Computed values

Crystal & Symmetry & System & Functional & Remark & Result \\
\hline
InBNSb & R3m & [11-20] axis strained by +1.5%, remaining dimensions unchanged & SevenNet-l3i5 (machine-learned potential) & - & energy relative to the unstrained cell 0.904 meV/atom; uniaxial stress, positive in tension 1.028 GPa \\
LaPt$_5$ & P6/mmm & -1.6% strain applied along the [1-100] axis & PBEsol & - & energy relative to the unstrained cell 3.183 meV/atom; uniaxial stress, positive in tension -3.462 GPa \\
SnSSe & - & sheet, +1.2% biaxial strain in its plane & PBE+D3(BJ) & - & energy relative to the unstrained cell 2.529 meV/atom; mean in-plane stress, positive in tension 0.953 N/m \\
RuCo$_2$NiSi$_8$ & R3m & -1% strain applied along the [0001] axis & GFN1-xTB (tight binding) & - & energy relative to the unstrained cell 0.369 meV/atom; uniaxial stress, positive in tension -0.885 GPa \\
MgZnO$_2$ & P4/mmm & +3% strain applied along the [110] axis & PET-OMat-S (machine-learned potential) & - & energy relative to the unstrained cell 3.850 meV/atom; uniaxial stress, positive in tension 3.978 GPa \\
Ta$_2$ZnSn & Pmmm & +1.6% biaxial strain in (001), no Poisson relaxation & PET-OMAD-S (machine-learned potential) & - & energy relative to the unstrained cell 10.25 meV/atom; mean in-plane stress, positive in tension 5.730 GPa \\
2H-gallium monophosphide & - & +3% (0001) biaxial strain & PBE+D2 & - & energy relative to the unstrained cell 21.49 meV/atom; mean in-plane stress, positive in tension 5.451 GPa \\
wurtzite mercury(II) sulfide & - & -3.6% strain applied along the [11-20] axis & BLYP & - & energy relative to the unstrained cell 4.419 meV/atom; uniaxial stress, positive in tension -1.351 GPa \\
NaLi2F3 & P2/m & -0.5% biaxial strain in the (010) plane & PET-MAD-S 1.6 (machine-learned potential) & - & energy relative to the unstrained cell 0.210 meV/atom; mean in-plane stress, positive in tension -0.678 GPa \\
Ca$_2$SnO$_4$ (dicalcium stannate) & Pbam & [001] axis strained by -1.5%, remaining dimensions unchanged & PBE & - & energy relative to the unstrained cell 2.289 meV/atom; uniaxial stress, positive in tension -3.700 GPa \\
HfZrO$_4$ (hafnium zirconate) & P2$_1$/m & shear strain of +1.12% between the [001] and [010] directions & PBE & - & energy relative to the unstrained cell 0.255 meV/atom; shear stress 0.643 GPa \\
Ni$_3$Cu$_5$ & P2/m & -1.5% (010) biaxial strain & PBE & - & energy relative to the unstrained cell 4.297 meV/atom; mean in-plane stress, positive in tension -3.915 GPa \\
ZB gallium monoarsenide & - & [110] axis strained by +3%, remaining dimensions unchanged & bond-order (force field) & - & energy relative to the unstrained cell 8.239 meV/atom; uniaxial stress, positive in tension 3.803 GPa \\
sphalerite zinc monoselenide & - & +1% (111) biaxial strain & Stillinger-Weber (force field) & - & energy relative to the unstrained cell 1.609 meV/atom; mean in-plane stress, positive in tension 1.163 GPa \\
ZrSeTe & - & nanosheet, uniaxial ΔL/L$_0$ = +1% along the in-plane direction orthogonal to a shortest lattice vector & PET-MAD-S 1.6 (machine-learned potential) & - & energy relative to the unstrained cell 0.764 meV/atom; uniaxial stress, positive in tension 0.560 N/m \\
19H-carborundum & P3m1 & +2.25% (11-20) biaxial strain & r2SCAN & doubtful & energy relative to the unstrained cell 18.09 meV/atom \\
tellurium-I & - & +1% (0001) biaxial strain & PBEsol+D3(BJ) & - & energy relative to the unstrained cell 1.326 meV/atom; mean in-plane stress, positive in tension 0.587 GPa \\
high quartz (silicon(IV) oxide) & - & +1% strain applied along the [1-100] axis & r2SCAN & - & energy relative to the unstrained cell 0.496 meV/atom; uniaxial stress, positive in tension 1.339 GPa \\
Sn$_3$GeO$_8$ & C2/m & +1% (001) biaxial strain & rigid-ion Morse (force field) & - & energy relative to the unstrained cell 2.509 meV/atom; mean in-plane stress, positive in tension 3.528 GPa \\
Co3In2S2 & R-3m & +2.25% shear strain between [0001] and [11-20] & SevenNet-0 (machine-learned potential) & - & energy relative to the unstrained cell 0.923 meV/atom; shear stress 0.825 GPa \\
ScSbSe$_2$Te & - & nanosheet, in-plane ε$_{xx}$ = ε$_{yy}$ = +0.5% & LDA & - & energy relative to the unstrained cell 0.293 meV/atom; mean in-plane stress, positive in tension 0.474 N/m \\
Ga$_4$PN$_3$ & P-43m & +2% (111) biaxial strain & PET-OMAD-S (machine-learned potential) & - & energy relative to the unstrained cell 9.953 meV/atom; mean in-plane stress, positive in tension 5.805 GPa \\
ScLuO$_3$ & P3m1 & +1.2% (0001) biaxial strain & PBE & doubtful & energy relative to the unstrained cell 2.959 meV/atom \\
Ta$_4$NiAl$_{11}$ & C222 & -2% (001) biaxial strain & EAM (force field) & doubtful: it relaxed to a cell whose proportions differ from the given one's by over 8% & energy relative to the unstrained cell 7.433 meV/atom; mean in-plane stress, positive in tension -3.445 GPa \\
HfWN$_2$ & P-6m2 & +3% (0001) biaxial strain & r2SCAN & doubtful & energy relative to the unstrained cell 35.18 meV/atom \\
Ge$_3$Hf$_3$N$_8$ & P-6 & +1% (0001) biaxial strain & PET-OMat-S (machine-learned potential) & - & energy relative to the unstrained cell 2.421 meV/atom; mean in-plane stress, positive in tension 2.591 GPa \\
In3GaSe4 & I422 & +2.4% biaxial strain in the (110) plane, other dimensions held & PBE & - & energy relative to the unstrained cell 6.104 meV/atom; mean in-plane stress, positive in tension 1.369 GPa \\
In$_2$BrI & Cm & +2% (001) biaxial strain & PET-OMAD-S (machine-learned potential) & - & energy relative to the unstrained cell 2.082 meV/atom; mean in-plane stress, positive in tension 0.491 GPa \\
wurtzite indium monophosphide & P6$_3$mc & +1% strain applied along the [0001] axis & Vashishta (force field) & - & energy relative to the unstrained cell 0.859 meV/atom; uniaxial stress, positive in tension 1.083 GPa \\
BaAu$_2$PbO$_4$ & C2/m & -1.5% (001) biaxial strain & MACE-MPA-0 (machine-learned potential) & - & energy relative to the unstrained cell 1.786 meV/atom; mean in-plane stress, positive in tension -0.970 GPa \\
CsCl-type ruthenium monoaluminide & - & +2.4% biaxial strain in (001), no Poisson relaxation & MACE-MPA-0 (machine-learned potential) & - & energy relative to the unstrained cell 20.90 meV/atom; mean in-plane stress, positive in tension 9.616 GPa \\
In$_2$GaAlO$_6$ & Cm & shear strain of +4.5% between the [100] and [010] directions & MACE-MPA-0 (machine-learned potential) & - & energy relative to the unstrained cell 2.710 meV/atom; shear stress 1.832 GPa \\